DFT results

[a collision-limit estimate on PBE0-D3(BJ)] gas-phase reaction AuCl(SMe2) → AuCl + Me2S (remark: not checked against measurements): log10 of an upper bound on the high-pressure rate constant in s⁻¹ at 200 °C = -6.2, log10 of an upper bound on the high-pressure rate constant in s⁻¹ at 300 °C = -2.1, log10 of an upper bound on the high-pressure rate constant in s⁻¹ at 400 °C = 0.8
[PBEsol (partly with r²SCAN force constants) + T-matrix and Boltzmann transport] monoclinic HfO2, Si_Hf defect, neutral, Si relaxed off the site, 1e20 defects/cm³ (remark: the same calculation in r2SCAN missed its lab check; the host's anharmonic force constants fit less well than usual; rough, as an atom is too loosely held to be harmonic): average phonon-defect scattering rate at 1.5 THz = 53 ns⁻¹, average phonon-defect scattering rate at 2 THz = 46 ns⁻¹, average phonon-defect scattering rate at 3 THz = 87 ns⁻¹, average phonon-defect scattering rate at 4 THz = 100 ns⁻¹, average phonon-defect scattering rate at 6 THz = 110 ns⁻¹, average phonon-defect scattering rate at 8 THz = 130 ns⁻¹
[PBEsol ΔSCF on r²SCAN geometries] orthorhombic Hf0.5Zr0.5O2 capacitor with W(001) electrodes and 6.0 excess oxygen atoms per nm², mean line of the regular W atoms inside the electrode in a stack (remark: one small model of the interface; the stack has a lower, rebuilt form): W 4f7/2 core-level binding energy referenced to EF and calibrated against one experimental peak = 31.05 eV
[r2SCAN] non-polar orthorhombic (Pbcn) HfO2 with Sc on 6.25% of the cation sites and compensating vacancies on 1.56% of the O sites, stress-free, one quasi-random Hf30Sc2O63 cell (remark: not checked against measurements): ΔE relative to the polar Pca2_1 phase = 40.4 meV per formula unit
[DD-PBE0 on HSE06 geometries] diamond (C), V_C-As_C pair, charge 0, spin 1/2, about C2h symmetry, nucleus: C with 4 C at 1.52 to 1.55 Å, 2.44 Å from the atom with the most spin, mean of 4 alike: ¹³C Fermi contact term a = 7.05 MHz, ¹³C anisotropic hyperfine parameter b (A∥ = a + 2b) = 2.18 MHz, spin density integrated over the atom's Voronoi cell = 0.015 electrons
[transition-state theory on HSE06-D3(BJ)//r²SCAN+rVV10] amorphous SiO2 with 4.1 OH per nm², reaction [C2H5O]* + MoF6 → F* + [C2H5O]MoF5 at a full inhibitor layer of ethanol (bound by EtOH + OH* → C2H5O* + H2O; 3.4 per nm²), less one molecule per cell,, 1.45 nm² cell, gas at 10 Pa (remark: not checked against measurements; one patch of a glass that a learned potential made; the slab has a lower form; with estimated vibrations): log10 of the forward rate constant from the adsorbed state (s⁻¹) at 400 °C = 0.6
[PBE0-D3(BJ)//ωB97X-D3(BJ)] formation of the SiHClBr⁺/Br⁻ ion pair in electron collisions with free SiHClBr2 molecules (remark: not checked against measurements): thermochemical onset at 0 K = 8.39 eV
[r²SCAN with semicore states] amorphous In-Ga oxide (In:Ga = 1:5), O atom (bonded to 3 Ga at 1.83 to 1.99 Å), defect-free, quenched sample 2 (remark: such values missed their lab check; a learned potential made the glass): nuclear quadrupole coupling constant C_Q of ¹⁷O = 4.45 MHz
[transition-state theory on r²SCAN+rVV10] Cu native-oxide surrogate, Cu2O(100) with 5.6 bridging OH per square nanometer, reaction Ru(EtCp)2 → C14H17Ru* + H* (by C-H scission, and then H2O leaves to the gas, taking the surface's OH with it; Ru(EtCp)2 = bis(ethylcyclopentadienyl)ruthenium), 1.43 nm² cell, gas at 10 Pa (remark: this method missed its lab check on sticking probabilities; an upper limit): base-10 logarithm of the per-site net rate in s⁻¹ at 150 °C, assuming no competing reactions = -5.7, base-10 logarithm of the per-site net rate in s⁻¹ at 250 °C, assuming no competing reactions = -4.7, base-10 logarithm of the per-site net rate in s⁻¹ at 350 °C, assuming no competing reactions = -4.0, base-10 logarithm of the per-site net rate in s⁻¹ at 450 °C, assuming no competing reactions = -3.4
[PBEsol] orthorhombic ZrAu3 [Pmmn], with the a axis shorter than b (remark: not checked against measurements): aa component of the squared intraband plasma frequency, (ħω_p,aa)² = 16.2 eV², square of the intraband plasma energy along the b axis = 29.1 eV², ħ²ω_p² (Drude, E ∥ c) = 12.4 eV²
[HSE06] tungstenite (WS2) [P63/mmc], Pd_W defect: Pd–S nearest-neighbour bond length for charge 0 = 2.31 angstrom, displacement of Pd from the lattice site in charge state 0 = 0.53 angstrom, Pd–S nearest-neighbour bond length for charge -1 = 2.30 angstrom, displacement of Pd from the lattice site in charge state -1 = 0.56 angstrom, Pd–S nearest-neighbour bond length for charge -2 = 2.30 angstrom, displacement of Pd from the lattice site in charge state -2 = 0.59 angstrom
[r²SCAN+rVV10] a free-standing (110) film of 7 cation layers cut from polar orthorhombic (Pca21) Hf0.5Zr0.5O2, polar axis c, Hf and Zr in alternate planes, bare (remark: not checked against measurements): CN_eff (cation layer 1 from the higher-E_vac side) = 4.5, CN_eff (cation layer 2 from the higher-E_vac side) = 6.6, CN_eff (cation layer 3 from the higher-E_vac side) = 6.7, CN_eff (cation layer 4 from the higher-E_vac side) = 6.8, CN_eff (cation layer 5 from the higher-E_vac side) = 6.9, CN_eff (cation layer 6 from the higher-E_vac side) = 6.6